r2SCAN gives Au1 Ga1 La4 N1 (Cmcm) a mean atoms-in-molecules (AIM) charge on La of 1.40 e, a mean atoms-in-molecules (AIM) charge on Au of -1.99 e, a mean atoms-in-molecules (AIM) charge on Ga of -1.77 e and a mean atoms-in-molecules (AIM) charge on N of -1.81 e.

r2SCAN predicts that KAlP2O7 (P21/c) has a mean atoms-in-molecules (AIM) charge on K of 0.89 e, a mean atoms-in-molecules (AIM) charge on Al of 2.63 e, a mean atoms-in-molecules (AIM) charge on P of 3.90 e and a mean atoms-in-molecules (AIM) charge on O of -1.62 e.

r²SCAN+rVV10 gives C15H15BF4N2 (P2_1) a mean atoms-in-molecules (AIM) charge on C of 0.11 e, a mean atoms-in-molecules (AIM) charge on H of 0.11 e, a mean atoms-in-molecules (AIM) charge on B of 2.51 e, a mean atoms-in-molecules (AIM) charge on N of -1.23 e and a mean atoms-in-molecules (AIM) charge on F of -0.87 e.

r2SCAN predicts that Hf1 Ir2 Zn1 (Fm-3m) has a mean atoms-in-molecules (AIM) charge on Hf of 1.84 e, a mean atoms-in-molecules (AIM) charge on Ir of -1.17 e and a mean atoms-in-molecules (AIM) charge on Zn of 0.50 e.

r²SCAN+rVV10 predicts that Cl6 K2 Na3 Tl1 (C2/m) has a mean atoms-in-molecules (AIM) charge on K of 0.84 e, a mean atoms-in-molecules (AIM) charge on Na of 0.88 e, a mean atoms-in-molecules (AIM) charge on Tl of 0.70 e and a mean atoms-in-molecules (AIM) charge on Cl of -0.84 e.

r2SCAN gives Bi1 N1 Ti3 (Cmcm) a mean atoms-in-molecules (AIM) charge on Ti of 1.09 e, a mean atoms-in-molecules (AIM) charge on Bi of -1.26 e and a mean atoms-in-molecules (AIM) charge on N of -2.01 e.

r2SCAN gives Ge3 La4 Ru1 (Pmm2) a mean atoms-in-molecules (AIM) charge on La of 1.22 e, a mean atoms-in-molecules (AIM) charge on Ru of -1.14 e and a mean atoms-in-molecules (AIM) charge on Ge of -1.24 e.

r²SCAN+rVV10 predicts that Sc1 Te4 Zr1 (P2/m) has a mean atoms-in-molecules (AIM) charge on Sc of 1.63 e, a mean atoms-in-molecules (AIM) charge on Zr of 1.75 e and a mean atoms-in-molecules (AIM) charge on Te of -0.85 e.

r2SCAN gives GaRhS3 (Pnma) a mean atoms-in-molecules (AIM) charge on Ga of 1.29 e, a mean atoms-in-molecules (AIM) charge on Rh of 0.63 e and a mean atoms-in-molecules (AIM) charge on S of -0.64 e.

r2SCAN predicts that Fe2 Hf2 Zr3 (C2/m) has a mean atoms-in-molecules (AIM) charge on Hf of 0.57 e, a mean atoms-in-molecules (AIM) charge on Zr of 0.89 e and a mean atoms-in-molecules (AIM) charge on Fe of -1.91 e.

r2SCAN gives Be2 O15 Rb2 Si6 (Cmc2_1) a mean atoms-in-molecules (AIM) charge on Rb of 0.89 e, a mean atoms-in-molecules (AIM) charge on Be of 1.77 e, a mean atoms-in-molecules (AIM) charge on Si of 3.35 e and a mean atoms-in-molecules (AIM) charge on O of -1.69 e.

r²SCAN+U predicts that AcZnPuO6 (P312) has a mean atoms-in-molecules (AIM) charge on Zn of 1.40 e, a mean atoms-in-molecules (AIM) charge on Ac of 2.42 e, a mean atoms-in-molecules (AIM) charge on Pu of 2.76 e and a mean atoms-in-molecules (AIM) charge on O of -1.10 e.